Calculated properties

Formula	Symmetry	Theory	Result
VGaS₂	R3̄m	AM05	D(E) averaged from about 0.2 eV below to about 0.2 eV above E_F 0.507 states/eV per atom; Fermi velocity averaged over the Fermi surface 4.311 10⁵ m/s
NaBa2Sr2B3N6	Fmmm	DFT-PBEsol	static relative permittivity 15.8